Computed values

Calculations on the (010) facet of CuBSe2 (Pna2_1, #33) (7.3 Å film) with HSE06 yield a computed band gap of 2.59 eV.